Relaxed structures from a DFT study of one Y atom on free-standing monolayer 1H-MoSe2 with O in place of one Se of the upper face

They can include metastable forms and reference structures, such as a clean host or a free molecule. Learned potentials proposed many of the starting structures, and made any amorphous part.

A slab (Mo27OSe53Y, net moment 1 μB), relaxed in r2SCAN+rVV10:
82
Lattice="14.8664 8.5831 0 -14.8664 8.5831 0 0 0 17" pbc="T T F"
Se -0.001 -0.001 6.226
Se -1.635 2.826 6.44
Se 1.684 2.905 6.358
Se 4.978 2.874 6.409
Se -9.903 5.721 6.434
Se 0.003 5.731 6.434
Se 6.596 5.736 6.433
Se 9.881 5.705 6.423
Se 3.305 5.751 6.431
Se -11.509 8.59 6.358
Se -8.234 8.57 6.431
Se 8.235 8.598 6.446
Se 11.502 8.563 6.389
Se -6.602 11.428 6.433
Se -3.303 11.416 6.446
Se -1.7 14.263 6.388
Se 1.629 14.338 6.44
Se -4.957 2.862 6.453
Se -6.595 5.709 6.458
Se -3.291 5.679 6.471
Se -4.942 8.551 6.454
Se -1.648 8.569 6.462
Se 1.646 8.601 6.458
Se 4.934 8.611 6.453
Se -0.001 11.443 6.453
Se 3.272 11.478 6.471
Se 6.597 11.455 6.462
Mo 1.714 0.99 7.949
Mo 13.206 9.416 7.995
Mo -0.112 15.311 7.994
Mo -3.293 3.755 8.116
Mo 0.057 3.805 8.067
Mo 3.315 3.821 8.061
Mo 6.613 3.818 8.08
Mo -4.944 6.649 8.12
Mo -11.543 6.731 8.067
Mo -8.257 6.671 8.101
Mo -1.64 6.654 8.115
Mo 1.648 6.681 8.101
Mo 4.948 6.691 8.097
Mo 8.248 6.677 8.09
Mo 11.538 6.661 8.064
Mo -9.9 9.544 8.062
Mo -6.598 9.523 8.098
Mo -3.305 9.517 8.112
Mo -0.005 9.542 8.12
Mo 6.589 9.547 8.112
Mo 9.9 9.543 8.092
Mo 3.286 9.561 8.12
Mo -4.961 12.388 8.09
Mo -1.652 12.387 8.092
Mo 1.605 12.438 8.116
Mo 4.942 12.42 8.115
Mo 8.26 12.391 8.12
O 0.121 0.069 8.978
Se -1.552 2.72 9.736
Se 1.671 2.813 9.703
Se 4.959 2.864 9.724
Se 3.304 5.712 9.743
Se 6.6 5.722 9.746
Se 9.894 5.713 9.737
Se -11.596 8.625 9.703
Se -8.268 8.589 9.743
Se -6.612 11.438 9.746
Se 1.578 14.463 9.736
Se -6.611 5.719 9.772
Se -3.282 5.672 9.768
Se 0.016 5.689 9.753
Se -9.932 5.753 9.753
Se 11.565 8.545 9.773
Se -4.957 8.565 9.768
Se -1.653 8.566 9.772
Se 1.647 8.582 9.772
Se 4.939 8.592 9.768
Se 8.246 8.581 9.753
Se -3.312 11.435 9.753
Se 9.913 11.43 9.778
Se -0.011 11.454 9.778
Se 3.271 11.488 9.768
Se 6.591 11.453 9.772
Se -1.686 14.326 9.774
Y 14.172 8.181 10.774

A slab (Mo27OSe53Y, net moment 1 μB), relaxed in r2SCAN+rVV10:
82
Lattice="14.8664 8.5831 0 -14.8664 8.5831 0 0 0 17" pbc="T T F"
Se -14.835 8.579 6.192
Se 1.686 2.889 6.322
Se -11.52 8.594 6.341
Se -1.704 14.229 6.34
Se -1.659 2.833 6.377
Se 4.98 2.874 6.375
Se -6.608 5.705 6.425
Se -3.301 5.696 6.414
Se 0.009 5.723 6.384
Se 3.321 5.744 6.386
Se 6.613 5.739 6.397
Se 9.892 5.713 6.383
Se -4.956 8.55 6.404
Se -8.244 8.567 6.401
Se -1.643 8.563 6.403
Se 1.669 8.59 6.411
Se 4.963 8.609 6.42
Se 8.279 8.606 6.426
Se 11.572 8.581 6.392
Se -6.603 11.431 6.392
Se -3.309 11.401 6.387
Se 0.015 11.42 6.39
Se 9.913 11.441 6.423
Se 3.29 11.469 6.43
Se 6.603 11.455 6.438
Se 1.608 14.341 6.434
Se 4.948 14.307 6.412
Mo 1.682 0.974 7.932
Mo -0.175 15.352 7.946
Mo -1.539 0.889 7.965
Mo 0.022 3.787 8.013
Mo 3.314 3.82 8.023
Mo 6.617 3.821 8.045
Mo -9.905 9.553 8.034
Mo -1.638 12.341 8.023
Mo -4.953 12.386 8.044
Mo -3.311 15.229 8.032
Mo -6.599 3.809 8.091
Mo -3.289 3.785 8.067
Mo -11.545 6.745 8.053
Mo -8.263 6.67 8.074
Mo -4.949 6.654 8.076
Mo -1.641 6.652 8.058
Mo 1.664 6.668 8.051
Mo 4.962 6.686 8.061
Mo 8.266 6.676 8.059
Mo -6.601 9.526 8.057
Mo -3.307 9.506 8.056
Mo 0.005 9.526 8.065
Mo 6.615 9.544 8.085
Mo 9.957 9.548 8.069
Mo 3.306 9.552 8.081
Mo 1.608 12.398 8.064
Mo 4.942 12.418 8.089
O 0.153 0.117 9.055
Se -1.569 2.764 9.684
Se 1.656 2.816 9.659
Se -4.931 2.855 9.745
Se 4.958 2.872 9.693
Se -6.608 5.722 9.739
Se -3.28 5.693 9.725
Se 0.017 5.683 9.694
Se 3.31 5.709 9.704
Se 6.613 5.723 9.713
Se -9.937 5.752 9.734
Se -11.604 8.638 9.682
Se -8.267 8.593 9.711
Se -4.956 8.568 9.723
Se -1.649 8.558 9.715
Se 1.656 8.569 9.721
Se 4.958 8.587 9.734
Se 8.292 8.583 9.722
Se -6.603 11.441 9.705
Se -3.303 11.418 9.696
Se -0.007 11.425 9.731
Se 3.271 11.477 9.735
Se 6.6 11.451 9.744
Se -4.961 14.292 9.701
Se -1.708 14.263 9.742
Se 1.534 14.474 9.71
Se 11.684 8.534 9.755
Y -0.485 16.496 10.808

A slab (Mo27OSe53Y, net moment 1 μB), relaxed in r2SCAN+rVV10:
82
Lattice="14.8664 8.5831 0 -14.8664 8.5831 0 0 0 17" pbc="T T F"
Se 14.854 8.576 6.193
Se -1.684 2.962 6.338
Se -1.657 14.279 6.34
Se 1.666 14.279 6.322
Se -4.977 2.877 6.387
Se 1.652 2.871 6.391
Se 4.958 2.878 6.421
Se -9.908 5.731 6.383
Se -6.621 5.742 6.401
Se 3.321 5.71 6.424
Se 6.625 5.737 6.435
Se 9.924 5.744 6.411
Se -3.33 5.766 6.385
Se 0.009 5.76 6.381
Se -11.577 8.62 6.376
Se -8.276 8.611 6.412
Se -4.977 8.617 6.403
Se -1.658 8.603 6.39
Se 1.671 8.587 6.395
Se 4.981 8.581 6.418
Se 8.295 8.6 6.428
Se 11.623 8.619 6.432
Se 0.006 11.434 6.373
Se 3.321 11.435 6.385
Se 6.612 11.444 6.409
Se -6.615 11.47 6.423
Se -3.317 11.456 6.399
Mo -1.478 1.077 7.944
Mo 0.009 15.239 7.931
Mo 1.547 0.906 7.965
Mo -3.352 3.848 8.021
Mo -0.015 3.854 8.031
Mo -1.656 6.697 8.043
Mo 0.008 9.542 8.043
Mo -1.633 12.402 8.033
Mo 1.659 12.403 8.022
Mo 4.951 12.408 8.049
Mo 3.276 15.271 8.012
Mo -6.612 3.833 8.063
Mo 3.298 3.786 8.067
Mo 6.606 3.828 8.089
Mo -8.278 6.695 8.056
Mo -4.973 6.711 8.054
Mo 1.656 6.687 8.057
Mo 4.965 6.682 8.083
Mo 8.29 6.694 8.087
Mo 3.317 9.543 8.059
Mo 6.627 9.544 8.078
Mo -9.937 9.556 8.065
Mo -6.623 9.559 8.074
Mo -3.309 9.554 8.055
Mo 9.941 9.592 8.061
Mo -4.952 12.421 8.072
Mo -3.246 15.225 8.052
O 0.033 16.991 9.057
Se -4.961 2.893 9.729
Se -1.653 2.948 9.74
Se 4.945 2.86 9.744
Se -9.946 5.744 9.693
Se -6.623 5.748 9.713
Se 3.294 5.711 9.72
Se 6.623 5.742 9.742
Se -3.319 5.751 9.694
Se -0.002 5.75 9.7
Se -11.681 8.577 9.683
Se -8.289 8.594 9.723
Se -4.961 8.608 9.721
Se -1.65 8.599 9.703
Se 1.657 8.595 9.711
Se 4.965 8.596 9.731
Se 8.311 8.612 9.732
Se 11.774 8.618 9.708
Se -6.6 11.462 9.737
Se -3.284 11.463 9.709
Se 0.016 11.453 9.692
Se 3.297 11.462 9.703
Se 6.6 11.464 9.719
Se -4.91 14.329 9.732
Se -1.577 14.33 9.681
Se 1.618 14.341 9.658
Se 1.556 2.798 9.754
Y -0.331 0.772 10.807

A slab (Mo27OSe53Y, net moment 1 μB), relaxed in r2SCAN+rVV10:
82
Lattice="14.8664 8.5831 0 -14.8664 8.5831 0 0 0 17" pbc="T T F"
Y -1.762 1.02 5.823
Se 0.117 17.096 7.37
Se 1.694 2.849 7.766
Se -5.017 2.896 7.799
Se -1.676 2.947 7.755
Se -9.907 5.719 7.831
Se 0.014 5.741 7.827
Se -3.327 5.765 7.818
Se -11.529 8.595 7.789
Se 8.211 8.581 7.818
Se 11.479 8.56 7.752
Se 0.002 11.422 7.842
Se -9.892 11.452 7.841
Se -4.964 14.283 7.827
Se -1.622 14.273 7.766
Se 1.656 14.269 7.791
Se -6.624 5.746 7.851
Se 3.307 5.725 7.851
Se 6.603 5.725 7.858
Se -8.256 8.594 7.852
Se -4.964 8.6 7.864
Se -1.657 8.585 7.858
Se 1.65 8.584 7.861
Se 4.936 8.581 7.863
Se -6.609 11.445 7.861
Se -3.305 11.439 7.851
Se 3.295 11.435 7.852
Se 6.578 11.446 7.851
Mo -1.466 0.848 9.258
Mo 0.039 3.782 9.43
Mo -11.583 6.687 9.449
Mo -13.284 9.483 9.366
Mo 9.855 9.576 9.45
Mo -3.255 15.24 9.431
Mo 0.007 15.344 9.368
Mo -6.631 3.827 9.496
Mo -3.367 3.843 9.45
Mo 3.299 3.793 9.481
Mo 6.609 3.82 9.516
Mo -8.277 6.688 9.506
Mo -4.959 6.687 9.509
Mo -1.659 6.657 9.493
Mo 1.649 6.668 9.508
Mo 4.95 6.673 9.518
Mo 8.271 6.691 9.493
Mo -9.923 9.545 9.492
Mo -6.616 9.544 9.523
Mo -3.304 9.542 9.519
Mo -0.004 9.532 9.517
Mo 3.293 9.539 9.523
Mo 6.595 9.533 9.509
Mo -4.95 12.403 9.508
Mo -1.636 12.412 9.482
Mo 1.638 12.402 9.493
Mo 4.935 12.406 9.506
O -14.833 8.563 10.331
Se -1.636 2.729 10.99
Se 11.687 8.636 10.989
Se 1.613 2.761 11.092
Se -4.958 2.862 11.13
Se -9.956 5.747 11.145
Se -0.007 5.656 11.132
Se 9.964 5.76 11.132
Se -11.657 8.591 11.098
Se -1.586 14.387 11.094
Se 1.597 14.382 11.099
Se 4.938 2.857 11.158
Se -6.624 5.73 11.161
Se -3.306 5.696 11.153
Se 3.29 5.69 11.161
Se 6.623 5.734 11.166
Se -8.29 8.59 11.169
Se -4.959 8.588 11.178
Se -1.655 8.562 11.166
Se 1.642 8.57 11.177
Se 4.95 8.582 11.177
Se 8.28 8.597 11.153
Se -6.602 11.458 11.176
Se -3.283 11.471 11.162
Se -0.006 11.46 11.159
Se 3.281 11.466 11.169
Se 6.591 11.453 11.161

A slab (Mo27OSe53Y, net moment 1 μB), relaxed in r2SCAN+rVV10:
82
Lattice="14.8664 8.5831 0 -14.8664 8.5831 0 0 0 17" pbc="T T F"
Y 13.077 7.549 5.992
Se 0.226 0.134 7.042
Se 11.361 8.785 7.404
Se -1.581 14.032 7.413
Se -1.666 2.892 7.571
Se 1.703 2.893 7.593
Se -9.893 5.717 7.644
Se 0.004 5.742 7.644
Se 9.92 5.728 7.624
Se -11.51 8.612 7.593
Se 8.184 8.604 7.646
Se -3.323 11.372 7.649
Se 1.667 14.28 7.576
Se -5.014 2.925 7.651
Se 4.98 2.876 7.655
Se -6.62 5.735 7.692
Se -3.315 5.729 7.671
Se 3.31 5.728 7.676
Se 6.593 5.726 7.659
Se -8.251 8.587 7.676
Se -4.964 8.563 7.696
Se -1.655 8.558 7.688
Se 1.656 8.566 7.692
Se 4.933 8.587 7.696
Se -6.61 11.432 7.661
Se 0.027 11.363 7.653
Se 3.302 11.433 7.672
Se 6.583 11.456 7.687
Mo 1.582 0.913 9.15
Mo 13.263 9.446 9.068
Mo -0.062 15.345 9.075
Mo 0.018 3.794 9.242
Mo -11.571 6.704 9.243
Mo -3.17 15.328 9.154
Mo -6.632 3.83 9.346
Mo -3.307 3.793 9.288
Mo 3.313 3.8 9.306
Mo 6.62 3.823 9.323
Mo -1.65 6.648 9.333
Mo -8.279 6.685 9.337
Mo 1.649 6.654 9.337
Mo 4.954 6.671 9.342
Mo 8.251 6.7 9.29
Mo -6.612 9.54 9.343
Mo -3.304 9.514 9.345
Mo 0.001 9.508 9.347
Mo 6.587 9.549 9.344
Mo -9.92 9.553 9.307
Mo 9.861 9.573 9.275
Mo -1.643 12.338 9.277
Mo -4.939 12.384 9.292
Mo 1.631 12.406 9.29
Mo 4.932 12.415 9.333
Mo -4.96 6.662 9.353
Mo 3.289 9.541 9.353
O 14.824 8.559 10.027
Se -1.599 2.7 10.837
Se 10.027 5.793 10.849
Se 11.652 8.599 10.808
Se -1.593 14.37 10.816
Se 1.54 14.432 10.839
Se 1.609 2.754 10.892
Se -11.677 8.602 10.893
Se 4.954 2.861 10.977
Se -0.001 5.647 10.966
Se -6.631 5.73 11.008
Se -3.291 5.667 10.986
Se 3.299 5.687 10.991
Se 6.639 5.732 10.98
Se -9.976 5.76 10.967
Se -8.292 8.598 10.991
Se -4.963 8.575 11.007
Se -1.654 8.552 11.004
Se 1.647 8.559 11.008
Se 4.945 8.582 11.006
Se 8.277 8.584 10.968
Se 9.92 11.434 10.968
Se -6.583 11.469 10.981
Se -3.296 11.46 10.969
Se -0.004 11.456 10.97
Se 3.262 11.483 10.986
Se 6.579 11.459 11.004

A slab (Mo27OSe53Y, net moment 1 μB), relaxed in r2SCAN+rVV10:
82
Lattice="14.8664 8.5831 0 -14.8664 8.5831 0 0 0 17" pbc="T T F"
Y -0.002 1.963 5.982
Se -0.001 16.83 7.062
Se -1.844 2.993 7.427
Se 1.841 2.993 7.427
Se -0.001 5.779 7.612
Se -11.563 8.591 7.59
Se 11.561 8.59 7.59
Se -1.647 14.221 7.615
Se 1.644 14.221 7.615
Se -6.63 5.733 7.692
Se 6.628 5.733 7.692
Se -3.354 5.777 7.658
Se 3.351 5.777 7.658
Se -8.258 8.584 7.674
Se -4.972 8.597 7.705
Se -1.665 8.6 7.682
Se 1.662 8.6 7.682
Se 4.97 8.597 7.705
Se 8.255 8.584 7.674
Se -6.592 11.444 7.698
Se -3.306 11.428 7.694
Se -0.001 11.408 7.681
Se 3.304 11.428 7.694
Se 6.59 11.444 7.697
Se -9.841 11.452 7.652
Se 9.839 11.452 7.652
Se -4.961 14.289 7.654
Se 4.959 14.289 7.653
Mo -1.472 0.946 9.066
Mo 1.47 0.946 9.066
Mo -0.001 3.775 9.151
Mo -0.001 15.302 9.194
Mo -3.353 3.829 9.275
Mo 3.351 3.829 9.275
Mo -8.289 6.684 9.337
Mo -1.667 6.674 9.306
Mo 1.664 6.674 9.306
Mo 8.287 6.684 9.337
Mo -9.935 9.547 9.296
Mo -0.001 9.521 9.349
Mo 9.933 9.547 9.296
Mo -8.243 12.404 9.346
Mo -4.942 12.406 9.347
Mo -1.637 12.382 9.333
Mo 1.635 12.382 9.333
Mo 4.94 12.406 9.347
Mo 8.241 12.404 9.346
Mo -3.264 15.246 9.253
Mo 3.262 15.246 9.253
Mo -4.977 6.684 9.351
Mo 4.974 6.684 9.352
Mo -6.625 9.541 9.358
Mo -3.309 9.535 9.361
Mo 3.307 9.535 9.361
Mo 6.623 9.541 9.358
O -0.001 17.16 10.087
Se -1.605 2.771 10.795
Se 1.603 2.771 10.795
Se -11.756 8.621 10.832
Se 11.754 8.62 10.832
Se -0.001 5.623 10.89
Se -1.592 14.374 10.923
Se 1.59 14.374 10.923
Se -4.935 2.852 10.97
Se 4.933 2.851 10.971
Se -6.636 5.73 11.006
Se -3.298 5.694 10.973
Se 3.296 5.694 10.974
Se 6.634 5.73 11.006
Se -9.98 5.76 10.972
Se 9.977 5.76 10.972
Se -1.652 8.55 11.001
Se 1.65 8.55 11.001
Se -8.322 8.593 10.992
Se -4.972 8.585 11.018
Se 4.97 8.585 11.018
Se 8.319 8.594 10.992
Se -0.001 11.437 11.007
Se -6.599 11.456 11.012
Se -3.29 11.458 11.011
Se 3.288 11.458 11.011
Se 6.597 11.456 11.012

A slab (Mo27OSe53Y, net moment 1 μB), relaxed in r2SCAN+rVV10:
82
Lattice="14.8664 8.5831 0 -14.8664 8.5831 0 0 0 17" pbc="T T F"
Se 0.725 0.42 5.189
Y 14.646 8.459 7.41
Se 4.923 2.843 8.446
Se -6.623 5.722 8.446
Se 3.279 5.678 8.45
Se 6.603 5.717 8.444
Se -8.31 8.584 8.45
Se -4.967 8.58 8.446
Se -1.658 8.571 8.447
Se 1.644 8.571 8.446
Se 4.946 8.576 8.446
Se 8.285 8.586 8.449
Se -6.614 11.444 8.444
Se 6.593 11.446 8.446
Se 9.917 11.436 8.447
Se -3.288 11.466 8.45
Se -0.004 11.454 8.448
Se 1.571 2.736 8.459
Se -1.592 2.766 8.452
Se -3.3 5.686 8.451
Se -0.005 5.68 8.461
Se 9.936 5.737 8.454
Se -11.713 8.576 8.46
Se 11.69 8.601 8.478
Se 3.274 11.466 8.452
Se 4.916 14.323 8.461
Se -1.573 14.407 8.478
Se 1.599 14.405 8.453
Mo 1.455 0.841 10.138
Mo -3.286 3.767 10.108
Mo -0.011 3.762 10.131
Mo 3.261 3.757 10.109
Mo 6.591 3.806 10.098
Mo -8.282 6.677 10.105
Mo -4.96 6.662 10.099
Mo -1.656 6.655 10.105
Mo 1.641 6.656 10.105
Mo 4.94 6.657 10.097
Mo 8.268 6.676 10.101
Mo 11.596 6.695 10.121
Mo -9.983 9.529 10.109
Mo -6.632 9.534 10.097
Mo -3.307 9.543 10.097
Mo -0.006 9.537 10.101
Mo 3.29 9.541 10.099
Mo 6.611 9.532 10.097
Mo 9.952 9.541 10.107
Mo -4.952 12.406 10.101
Mo -1.628 12.432 10.108
Mo 1.619 12.438 10.109
Mo 4.936 12.405 10.105
Mo 8.256 12.393 10.101
Mo 3.252 15.277 10.131
Mo -1.48 0.911 10.174
Mo 0.048 15.429 10.174
O 14.855 8.577 11.258
Se -4.967 8.581 11.749
Se 4.948 8.575 11.749
Se -1.634 2.804 11.81
Se 1.606 2.772 11.792
Se 4.929 2.846 11.757
Se -6.617 5.721 11.757
Se -3.307 5.694 11.755
Se -0.005 5.702 11.766
Se 3.288 5.685 11.755
Se 6.601 5.717 11.752
Se 9.922 5.729 11.759
Se -11.663 8.589 11.793
Se -8.3 8.589 11.755
Se -1.661 8.577 11.755
Se 1.645 8.576 11.757
Se 8.279 8.587 11.752
Se 11.629 8.581 11.793
Se -6.615 11.442 11.752
Se 6.597 11.44 11.755
Se 9.914 11.434 11.76
Se -3.291 11.46 11.753
Se -0.008 11.452 11.76
Se 3.277 11.456 11.756
Se 1.611 14.349 11.811
Se 4.935 14.311 11.766
Se -1.621 14.364 11.794

A slab (Mo27OSe53Y, net moment 1 μB), relaxed in r2SCAN+rVV10:
82
Lattice="14.8664 8.5831 0 -14.8664 8.5831 0 0 0 17" pbc="T T F"
Se -13.872 9.133 5.346
Y -0.715 16.751 6.856
Se -1.605 2.804 8.257
Se 1.63 2.755 8.317
Se 4.933 2.846 8.338
Se -4.958 2.865 8.297
Se -9.93 5.742 8.312
Se -6.619 5.728 8.314
Se -3.301 5.699 8.308
Se 0.01 5.694 8.312
Se 3.293 5.681 8.331
Se 6.598 5.711 8.332
Se 9.909 5.72 8.314
Se -11.665 8.615 8.317
Se -8.3 8.592 8.332
Se -4.97 8.579 8.324
Se -1.657 8.569 8.312
Se 1.653 8.568 8.313
Se 4.946 8.571 8.324
Se 8.257 8.581 8.312
Se 11.597 8.586 8.269
Se -6.621 11.439 8.332
Se -3.306 11.441 8.312
Se 0.004 11.438 8.297
Se 6.594 11.445 8.312
Se 3.287 11.456 8.308
Se -1.631 14.331 8.268
Se 1.628 14.371 8.257
O 0.018 0.009 8.838
Mo -1.504 0.933 9.929
Mo -3.279 3.769 9.949
Mo 11.589 6.689 9.946
Mo 9.935 9.546 9.946
Mo -1.631 12.412 9.946
Mo 1.626 12.44 9.949
Mo 0.057 15.394 9.928
Mo 1.487 0.857 9.998
Mo 0.003 3.762 9.958
Mo 3.272 3.767 9.994
Mo 6.596 3.807 9.994
Mo -11.606 6.703 9.959
Mo -8.276 6.678 9.976
Mo -4.955 6.66 9.97
Mo -1.649 6.652 9.964
Mo 1.646 6.658 9.976
Mo 4.943 6.661 9.986
Mo 8.267 6.677 9.975
Mo -9.967 9.531 9.994
Mo -6.625 9.531 9.986
Mo -3.304 9.535 9.97
Mo -0.001 9.534 9.961
Mo 3.291 9.543 9.97
Mo 6.607 9.535 9.971
Mo -4.95 12.402 9.974
Mo 4.938 12.41 9.964
Mo 8.258 12.397 9.962
Se -1.605 2.776 11.618
Se 1.589 2.76 11.643
Se -6.613 5.716 11.626
Se -3.294 5.679 11.613
Se -0.004 5.685 11.619
Se 3.284 5.693 11.641
Se 6.609 5.725 11.64
Se 9.942 5.739 11.62
Se -11.681 8.577 11.643
Se -8.293 8.578 11.641
Se -4.955 8.572 11.629
Se -1.65 8.569 11.62
Se 1.644 8.579 11.626
Se 4.947 8.586 11.629
Se 8.287 8.595 11.619
Se 11.674 8.607 11.574
Se -6.603 11.442 11.64
Se 9.924 11.433 11.609
Se -3.278 11.46 11.619
Se -0.002 11.459 11.609
Se 3.273 11.471 11.613
Se 6.598 11.45 11.62
Se 4.922 14.319 11.619
Se -1.574 14.387 11.573
Se 1.602 14.386 11.618
Se 4.934 2.847 11.654

A slab (Mo27OSe53Y, net moment 1 μB), relaxed in r2SCAN+rVV10:
82
Lattice="14.8664 8.5831 0 -14.8664 8.5831 0 0 0 17" pbc="T T F"
Se 0.016 0.227 6.243
Se -1.688 2.92 6.542
Se 1.706 2.98 6.482
Se -11.535 8.597 6.517
Se 4.995 2.887 6.582
Se -6.63 5.696 6.631
Se -3.327 5.722 6.615
Se 6.655 5.746 6.649
Se 0.008 5.784 6.568
Se 3.349 5.781 6.595
Se -8.26 8.575 6.607
Se -4.981 8.56 6.622
Se -1.659 8.585 6.631
Se 1.669 8.614 6.638
Se -6.585 11.448 6.645
Se 1.619 14.255 6.579
Se 4.934 14.292 6.611
Se 11.6 8.505 6.708
Se 4.985 8.612 6.658
Se 8.31 8.59 6.692
Se -3.308 11.423 6.68
Se -0.038 11.425 6.686
Se 6.596 11.438 6.663
Se 9.907 11.408 6.657
Se 3.271 11.452 6.661
Se -4.886 14.307 6.727
Se -1.597 14.263 6.807
Mo 0.096 15.661 8.003
Mo -1.5 1.005 8.134
Mo 1.628 1.046 8.058
Mo 0.018 3.848 8.176
Mo 3.325 3.849 8.217
Mo -11.61 6.701 8.216
Mo -9.933 9.553 8.227
Mo -3.3 3.816 8.272
Mo 6.614 3.818 8.282
Mo -8.29 6.672 8.274
Mo -4.98 6.656 8.282
Mo -1.654 6.665 8.262
Mo 1.671 6.684 8.257
Mo 4.979 6.693 8.294
Mo 8.285 6.677 8.339
Mo -6.627 9.522 8.284
Mo -3.342 9.484 8.296
Mo -0.001 9.505 8.314
Mo 3.318 9.549 8.316
Mo 6.628 9.543 8.332
Mo 9.967 9.538 8.345
Mo -4.959 12.37 8.347
Mo 1.598 12.357 8.327
Mo 4.929 12.413 8.306
Mo 8.254 12.39 8.309
Mo -1.681 12.263 8.407
Mo -3.252 15.184 8.446
O 0.12 0.227 9.187
Se 1.647 2.854 9.817
Se -11.673 8.637 9.821
Se -1.571 2.853 9.86
Se 4.932 2.862 9.899
Se -6.64 5.725 9.945
Se -3.301 5.713 9.929
Se 0.016 5.703 9.889
Se 3.311 5.716 9.916
Se -9.985 5.769 9.92
Se -4.999 8.541 9.95
Se -1.667 8.534 9.947
Se -8.315 8.588 9.916
Se 1.485 14.437 9.872
Se -4.931 2.883 9.965
Se 6.605 5.712 9.962
Se 1.668 8.552 9.953
Se 4.967 8.584 9.973
Se 8.294 8.593 9.992
Se 11.72 8.619 10
Se -3.377 11.307 10.008
Se -6.644 11.415 9.963
Se 0.013 11.363 10.015
Se 3.289 11.463 9.976
Se 6.592 11.465 9.971
Se -4.986 14.275 10.026
Se -1.948 13.929 10.397
Y -0.631 16.167 10.757
